low-density amorphous InGaZnO4 (5.53 g/cm³), O atom (neighbours Zn at 1.90 Å (which has 4 O), Ga at 1.96 Å (6 O), In at 2.09 Å (6 O)), defect-free, melt-quenched sample 7, broadened by 1 eV, energy scale aligned to the experimental peak of ZnO by r²SCAN with half a core hole (remark: not checked against measurements; a learned potential made the glass) → O K-edge XANES peak height (absolute cross section, peak 1 of 4) 1.03 Mb, O K-edge XAS intensity at the top of peak 2 of 4 (as a cross section) 0.76 Mb, O K-edge absorption cross section at the 3rd of 4 peaks 0.84 Mb, σ_abs at the 4th of 4 O K-edge maxima 0.50 Mb